First-principles data

rhombohedral CdCu₂Ge₃S₈ in #166, (11-23) surface by r2SCAN meta-GGA => surface energy 0.33 J/m2
hexagonal Ge₃Pr₃Sm₂ in #193, (10-10) surface by r2SCAN meta-GGA => surface energy 1.02 J/m2
trigonal AgAs₁₅Ga₁₅I in #156, (10-10) surface by r2SCAN meta-GGA => surface energy 0.44 J/m2
CuZn2GaTe4 in I-4, (102) surface by r2SCAN meta-GGA => surface energy 0.35 J/m2
cubic H₆Ra₂Ru in #225, (5 5 1) surface by r2SCAN+rVV10 => surface energy 0.69 J/m2
orthorhombic BeSiTi in #62, (2 0 1) surface by r2SCAN meta-GGA => surface energy 2.32 J/m2
monoclinic As₄F₃₀TiY₂ in #12, (0 0 1) surface by r2SCAN meta-GGA => surface energy 0.06 J/m2
TlGa5(OH)6F12 in P-1, (-112) surface by r2SCAN meta-GGA (remark: perhaps lowered by a distortion) => surface energy 0.65 J/m2
VMo2Si6 in C222, (131) surface by r2SCAN meta-GGA => surface energy 2.08 J/m2
tetragonal Al₄CoGaNiZr in #107, (1 1 6) surface by r2SCAN meta-GGA => surface energy 1.78 J/m2
Hf2Zr2Hg2C3 in P-3m1, (0001) surface by DFT (PBEsol) => surface energy 1.02 J/m2
BaCeO3 in Imma, (010) surface by r2SCAN meta-GGA => surface energy 0.83 J/m2